Task: estimate the DFT-r2SCAN result for V_O–H complex near the a-HfO₂/a-InGaZn₄O₇ interface (6.7 Å into the amorphous InGaZn4O7 from interface 1) (remark: one site in one model; a lower structure may be missing; the passivant doesn't stay bonded at the defect; includes a wider rearrangement of the stack; its depth differs with its charge; not checked against measurements).
Answer: binding energy (positive if bound) relative to interstitial H 5.8 Å into the amorphous InGaZn4O7 (Fermi level at the VBM of amorphous InGaZn4O7) 0.20 eV, binding energy (positive if bound) relative to interstitial H 5.8 Å into the amorphous InGaZn4O7 (Fermi level at mid-gap of amorphous InGaZn4O7) 0.20 eV and binding energy (positive if bound) relative to interstitial H 5.8 Å into the amorphous InGaZn4O7 (Fermi level at the CBM of amorphous InGaZn4O7) 0.20 eV

Q: What does HISS give for a defect pair of a Zr-on-Hf substitution and H in an interstitial position in baddeleyite-type hafnium(IV) oxide (net spin 0 μB at charge +1 and 1 μB at charge 0) (remark: one charge is never the lowest (negative U); such values missed their lab check)?
A: The vertical photoionization energy (electron release from charge 0) is 1.80 eV.

Task: estimate the DFT (LDA) result for AlN (wurtzite), La content 16.7% of all cation sites, La in alternate (0001) layers only (stress-free, Al40La8N48 cell, lowest unconstrained path found for polarization reversal in 48 formula units) (remark: not checked against measurements).
Answer: switching barrier 57.5 meV per formula unit

Q: What does transition-state theory on rev-vdW-DF2//r²SCAN+rVV10 give for the reaction [C4H10N]* + MoCl5 → Cl* + [C4H10N]MoCl4* at a full inhibitor layer of butylamine (bound by BuNH2 → C4H10N* + ½ H2; 5.9 per nm²), less one molecule per cell, on clean (110) surface of molybdenum (1.54 nm² cell, gas at 10 Pa) (remark: not checked against measurements; from a constrained structure, not a true saddle; the adsorbed precursor is ionized, so this holds only at about one per cell; the top may be a constrained point on the way into the layer; with estimated vibrations)?
A: The Arrhenius activation energy of the reaction from the adsorbed state (400 °C) is 0.68 eV and the log10 of the rate constant of the reaction from the adsorbed state in s⁻¹ (400 °C) is 7.1.

Q: What does HSE06 (relaxed in HSE06) give for low-density a-InGaZnO₄ containing one V_O, ρ = 5.24 g cm⁻³ (168-atom sample no. 3, Fermi level at the conduction band minimum, against ½O2) (remark: a learned potential made the glass; not checked against measurements)?
A: The formation energy at the most stable site (charge 0) is 2.18 eV.

Q: What does r²SCAN+rVV10//rev-vdW-DF2 give for Ta(C₂H₄)F₄* on Al-terminated Al₃Ta(110) (remark: the same calculation in rev-vdW-DF2 missed its lab check; some starts fell apart, so it may be short-lived)?
A: The formation energy (against Ta(s), CH4(g), HF(g) and H2(g)) is -5.11 eV.

Q: What does HISS give for H_i in a-In₂O₃ (180-atom sample no. 6) (remark: a learned potential made the glass; not checked against measurements)?
A: The transition level below conduction band (+1/-1, between each charge's most stable site, counting only the hydride at -1) is -0.92 eV and the transition level below conduction band (+1/-1, between each charge's most stable site) is -0.78 eV.

Task: estimate the r²SCAN + Boltzmann transport with a constant mean free path result for cubic Laves phase Al₂Lu in No. 227 (r2SCAN structure) (remark: this method missed its lab check).
Answer: ordinary weak-field Hall coefficient at 295 K (negative if electron-like) 2.93 ×10⁻¹⁰ m³/C

Q: What does PBEsol ΔSCF on r²SCAN geometries give for vanadium (V, which isn't a vacancy) on Ga's site in beta-Ga2O3 in C2/m (charge +2, on the Ga site with 4 O at 1.84 to 1.87 Å, atom: Ga with 4 O at 1.82 to 1.93 Å, 3.1 Å from the defect) (remark: such values missed their lab check, which had only other elements)?
A: The core-level Ga 2p binding-energy shift (relative to the same site in the perfect crystal) is 0.90 eV and the core-level Ga 2p binding-energy shift (relative to the mean over Ga's sites in the perfect crystal) is 0.96 eV.

Task: estimate the rev-vdW-DF2 result for CH₃CO* → CH₃C* + O* on Ni(111) (remark: this method missed its lab check).
Answer: activation barrier from the adsorbed reactant 0.93 eV

Task: estimate the ωB97M-V//ωB97X-D3(BJ) result for gaseous HfCl4(SMe2) (name: tetrachloro(dimethyl sulfide)hafnium).
Answer: change in the cation's energy on relaxing from the neutral's geometry -0.97 eV and change in the anion's energy on relaxing from the neutral's geometry -0.39 eV

Q: What does B2GP-PLYP-D3(BJ)//ωB97X-D3(BJ) give for the gas-phase ion-pair formation e⁻ + SeHMe → SeMe⁺ + H⁻ + e⁻ (remark: not checked against measurements)?
A: The thermochemical threshold energy at 0 K is 11.38 eV.

Q: What does r²SCAN ΔSCF on r²SCAN+rVV10 geometries give for a Sn atom (in C6H20HfN3O3Sn; bonded to 3 O and N, and to 2 O of the surface) of the adsorbed product of the step Sn-O-H* + Hf(NMe2)4 → Sn-O-Hf(NMe2)3* + HNMe2 (earlier: SnCl4 binds at O-H and loses Cl as HCl, then H2O replaces the grafted group's Cl with OH, releasing HCl (three times)) on α-cristobalite SiO2(101) with 4.9 single silanols per nm² (coverage 0.61 per nm²) (remark: its lab check passed, but had no case like this; its calibration, in a metal, may not carry over; the product may have lower forms; less sure, as electrons probably drifted into a level that the hole pulls down)?
A: The core-level Sn 3d5/2 binding energy (from the vacuum level of the adsorbate-free surface, calibrated to one measured line) is 492.85 eV.

Task: estimate the r²SCAN+rVV10 result for a surface Al atom (bonded to 3 O, and to Se of the adsorbate; 0.6 Å above the adsorbate-free surface's top heavy atom) beside reacted H2Se (split into HSe (on Al) and H (on O)) on bare α-Al2O3(0001) (coverage 0.73 per nm²) (remark: other products may be lower).
Answer: shortest bond length Al-O 1.72 Å, longest bond length Al-O 1.89 Å and bond length Al-Se (to the adsorbate) 2.35 Å

Task: estimate the B2GP-PLYP-D3(BJ)//ωB97X-D3(BJ) result for the gas-phase electron-impact dissociative ionization e + CFClBrI → CFClBr⁺ + I + 2e (remark: this method's mean absolute error is over its lab check's limit).
Answer: thermochemical threshold energy at 0 K 9.90 eV

Q: What does r²SCAN+rVV10//rev-vdW-DF2 give for the reaction CN* → C* + N* on Rh(111) precovered with 5.0 CH3C per nm² (1.01 nm² cell) (remark: not checked against measurements; the slab's lower magnetic state isn't used)?
A: The reaction energy (each species adsorbed separately) is -0.16 eV.

Task: estimate the ωB97M-V/C-PCM//B3LYP-D4 with no outer waters and a literature proton hydration energy result for the reaction [VOCl₂(OH)(H₂O)₂] ⇌ [VO₂Cl₂]⁻ + 2 H₂O + H⁺ in aqueous solution (remark: the same calculation in ωB97M-V/SMD missed its lab check).
Answer: pKa at 25 °C -8.5

Q: What does PBE0-D3(BJ)//ωB97X-D3(BJ) give for the gas-phase dissociation BMe(OMe) → BMe + OCH3 (remark: not checked against measurements)?
A: The bond dissociation energy at 0 K is 4.80 eV.

Task: estimate the r²SCAN+rVV10 result for the band of the As-H stretch of AsH bonded to three Al (one mode per cell) at the reacting site after the step AsH2C(CH3)3(g) → AsHC(CH3)3* + H* (at two bonded surface atoms (bare Al and bare As)) on clean AlAs(110) (1.4 nm² cell) (remark: the product may have lower forms).
Answer: mean length of the stretching bonds 1.512 Å and Cartesian force constant between the bond's two atoms (along the bond) 16.9 eV/Å²

Q: What does rev-vdW-DF2 give for the Al-terminated γ-TiAl(110) surface with adsorbed Al(CH₃CH(CH₃)O)(C₂H₅)₂ (remark: some starts fell apart, so it may be short-lived)?
A: The Al-O bond length within the adsorbate is 1.88 Å and the C-O bond length within the adsorbate is 1.46 Å.

Task: estimate the HSE06 ΔSCF on r²SCAN+rVV10 geometries result for a C atom (bonded to 3 H and N; one of 8 alike) of intact adsorbed Zr(NMe2)4 on bare Si(100), with buckled dimers (p(2×2)) (coverage 0.85 per nm²) (remark: not checked against measurements).
Answer: core-level C 1s binding-energy shift (relative to C bonded to 3 H and N in gaseous Zr(NMe2)4) 0.10 eV

Q: What does TASK give for V_O with 2 N substituting for 2 adjacent O, near the amorphous Al₂O₃/amorphous In₃GaZn₂O₈ interface (0.4 Å into the amorphous In3GaZn2O8 from interface 1) (remark: one site in one model; a metastable level in HSE06; the glass itself may hold the carrier; an unsure charge correction; the same calculation in HSE06 missed its lab check)?
A: The transition level above valence band of amorphous In3GaZn2O8 (+4/+3) is 1.69 eV.

Task: estimate the DFT (LDA) result for layered hexagonal (held flat) AlN with In on 33.3% of the cation sites (clamped to the wurtzite phase's (0001) plane at +3% biaxial strain, one quasi-random Al32In16N48 cell) (remark: not checked against measurements).
Answer: energy relative to the wurtzite film 317.9 meV per formula unit

Q: What does r²SCAN+rVV10 give for a substrate-free film of 10 cation layers cut parallel to (001) from crystalline TiO₂ of the α-PbO₂ structure type (Pbcn) (indexed on a 4.5 × 5.5 × 4.9 Å cell, bare) (remark: not checked against measurements; these methods wrongly put other TiO2 phases below rutile)?
A: The energy relative to the bulk rutile (P42/mnm) phase is 215.0 meV per cation and the energy of the crystal that it was cut from relative to the bulk rutile (P42/mnm) phase is -26.6 meV per cation.

Task: estimate the binary-encounter-Bethe (BEB) theory on Hartree-Fock orbitals with an ωB97M-V threshold result for gaseous Si(OMe)3(O2CH) (name: (formato)trimethoxysilane) (remark: not checked against measurements).
Answer: total electron-impact ionization cross section at 12 eV 0.106 Å², total electron-impact ionization cross section at 15 eV 1.05 Å², total electron-impact ionization cross section at 20 eV 4.10 Å², total electron-impact ionization cross section at 30 eV 10.2 Å², total electron-impact ionization cross section at 50 eV 16.2 Å² and total electron-impact ionization cross section at 70 eV 18.3 Å²

Task: estimate the r²SCAN-D4//rev-vdW-DF2 result for solid Zr(C11H19O4)2(NEt2)2 (C11H19O4 has SMILES CC(C)(C)OC(=O)C=C([O-])OC(C)(C)C) (molecular crystal, space group P-1, 4 formula units per primitive cell, hypothetical packing copied from the Hf analogue, an ordered model of a disordered crystal) (remark: the same calculation in rev-vdW-DF2 missed its lab check on differences between like compounds).
Answer: static sublimation energy (no vibrations) 147.8 kJ/mol, sublimation enthalpy at 298 K (estimated as the static energy minus 2RT) 142.8 kJ/mol and D4 dispersion part of the static sublimation energy 103.4 kJ/mol

Task: estimate the DFT-HSE06 result for Bi_S in free-standing monolayer 1T-SnS₂ (remark: not checked against measurements).
Answer: formation energy when neutral (from solid Bi and α-S) 2.35 eV

Task: estimate the PBE0-D3(BJ) result for the gas-phase reaction Al(C2H5)2(MeCp) → AlH(C2H5)(MeCp) + C2H4.
Answer: magnitude of the transition state's imaginary frequency 597 cm-1, C-H distance in the transition state (breaking bond) 1.755 Å, Al-C distance in the transition state (breaking bond) 2.181 Å and Al-H distance in the transition state (forming bond) 1.675 Å

Q: What does HSE06 on r²SCAN geometries give for a Zn atom (bonded to 4 O at 1.90 to 2.06 Å) in amorphous mixed oxide of indium, gallium and zinc in the atomic proportions 2:1:2 (defect-free, quenched sample 4) (remark: such values missed their lab check; a learned potential made the glass)?
A: The quadrupole coupling C_Q of ⁶⁷Zn is 20.5 MHz.

Task: estimate the DFT (LDA) result for polar orthorhombic (Pca21) HfO2 with Gd on 6.25% of the cation sites, Ti on 3.12% of the cation sites and compensating vacancies on 1.56% of the O sites (stress-free, one quasi-random Hf29Gd2TiO63 cell, lowest unconstrained path found for polarization reversal in 32 formula units) (remark: not checked against measurements).
Answer: switching barrier 24.6 meV per formula unit

Q: What does G0W0 from r²SCAN + r²SCAN relaxation energies give for Mo in an interstitial position in dysprosium sesquioxide in No. 206 (remark: a lower state may be missing; less sure for a partly filled d or f shell; an unsure finite-size correction; the host's gap may be too narrow; not converged with the cell's size; not checked against measurements)?
A: The transition level above valence band (+6/+5) is 0.89 eV.

Q: What does ωB97X-D3(BJ) give for the metathesis reaction RhCl(PF₃)₂ + Al(CH₃)₃ → Rh(CH₃)(PF₃)₂ + Al(CH₃)₂Cl in the gas phase?
A: The Rh-C distance (new bond in the first product) is 2.06 Å, the Rh-C Mayer bond order (new bond in the first product) is 0.85, the Hirshfeld charge on the Rh in the first product is 0.12 e, the Al-Cl distance (new bond in the second product) is 2.11 Å, the Al-Cl Mayer bond order (new bond in the second product) is 1.14 and the Hirshfeld charge on the Al in the second product is 0.58 e.